Simulation summary

When MnOs$_{2}$Al$_{3}$ [Cmmm] is calculated with GGA-PBEsol, the D(E) averaged from about 0.4 eV below to about 0.4 eV above E$_{F}$ is 0.541 states/eV per atom, the Voigt–Reuss–Hill shear modulus is 105.7 GPa, the Young's modulus E in the Hill approximation is 269.3 GPa, the highest phonon frequency at q = 0 for the cell used in the calculation is 391.2 cm⁻¹, the max. atomic spin moment m$_{s}$ is 2.849 μ_B and the ν$_{VRH}$ is 0.274. We ran HSE on NbWRu6Si4 [I4/mmm] (at 6 GPa) and found that its D(E) averaged from about 0.4 eV below to about 0.4 eV above E$_{F}$ is 0.339 states/eV per atom. We ran r²SCAN on YTi$_{3}$Al$_{8}$ [R3m] and found that its D(E) averaged from about 0.4 eV below to about 0.4 eV above E$_{F}$ is 0.456 states/eV per atom. When SrMgAl$_{4}$ [Cmmm] is calculated with GGA-PBEsol, the D(E) averaged from about 0.4 eV below to about 0.4 eV above E$_{F}$ is 0.472 states/eV per atom. When CuBiTiS4 [Imma] is calculated with r2SCAN+rVV10, the D(E) averaged from about 0.4 eV below to about 0.4 eV above E$_{F}$ is 0.144 states/eV per atom. We ran WC on MnMoCo2 [P4/mmm] and found that its D(E) averaged from about 0.4 eV below to about 0.4 eV above E$_{F}$ is 0.865 states/eV per atom, its spin polarization near E$_{F}$ is 1.21 % and its max. atomic spin moment m$_{s}$ is 1.469 μ_B. We ran GGA-PBEsol on Fe$_{2}$MnCo$_{5}$Al$_{4}$ [I4/mmm] and found that its D(E) averaged from about 0.4 eV below to about 0.4 eV above E$_{F}$ is 0.656 states/eV per atom, its spin polarization near E$_{F}$ is -36.77 %, its Voigt–Reuss–Hill shear modulus is 92.16 GPa, its Young's modulus E in the Hill approximation is 237.4 GPa, its highest phonon frequency at q = 0 for the cell used in the calculation is 390.2 cm⁻¹ and its max. atomic spin moment m$_{s}$ is 2.783 μ_B. We ran v2-sregTM on ZnCP$_{2}$ [C2/m] and found that its D(E) averaged from about 0.4 eV below to about 0.4 eV above E$_{F}$ is 0.364 states/eV per atom. We ran r²SCAN on Cd$_{2}$N$_{2}$SeS$_{5}$ [P1] and found that its D(E) averaged from about 0.4 eV below to about 0.4 eV above E$_{F}$ is 0.170 states/eV per atom. When Ti$_{4}$MoWAl$_{6}$ [C2/m] (-0.8% [010] uniaxial strain) is calculated with GGA-PBEsol, the D(E) averaged from about 0.4 eV below to about 0.4 eV above E$_{F}$ is 0.620 states/eV per atom, the E$_{strain}$ is 0.557 meV per atom and the σ (uniaxial, tension positive) is -1.133 GPa. When HfZrTa$_{2}$V$_{4}$Ge$_{4}$ [I4mm] is calculated with WC, the D(E) averaged from about 0.4 eV below to about 0.4 eV above E$_{F}$ is 0.505 states/eV per atom. We ran r²SCAN on Y$_{2}$Ag$_{2}$Sn [P2/m] and found that its D(E) averaged from about 0.4 eV below to about 0.4 eV above E$_{F}$ is 0.631 states/eV per atom and its highest phonon frequency at q = 0 for the cell used in the calculation is 180.7 cm⁻¹.